Computed values

With GGA-PBEsol, we obtain for B substituting for C in HgFeC4N4S4 [I-4] (25% B) an average DOS within approximately ±0.4 eV of the Fermi level of 0.080 states/eV per atom, a spin polarization near the Fermi level of 5.82 %, a M_tot per cell of 5 μ_B and a largest single-site spin moment (m_max) of 3.359 μ_B.

Calculations on a neutral Ga vacancy (5-fold site) in SrAu2Ga2 [P4/nmm] (30-atom cell) with BEEF-vdW yield an average DOS within approximately ±0.4 eV of the Fermi level of 0.449 states/eV per atom.

Calculations on an Ag_Au center in hexagonal Pd3Au2In3 [P6_3/mcm, #193] (substitution level 1/8) with r²SCAN yield an average DOS within approximately ±0.4 eV of the Fermi level of 0.409 states/eV per atom.

Calculations on a neutral Co vacancy in CoAl2 [P4/mmm] (24-atom cell) with HSE yield an average DOS within approximately ±0.4 eV of the Fermi level of 0.295 states/eV per atom.